Task: estimate the hybrid DFT (HSE06) result for rhombohedral O3SiZn (R3c, rhombohedral).
Answer: calculated energy band gap 5.79 eV

Task: estimate the HISS result for the (1 0 0) orthorhombic BiSbSc2 surface (Pbcm, orthorhombic) (8.3 Å thick film) (remark: doubtful).
Answer: calculated smallest direct gap 0.397 eV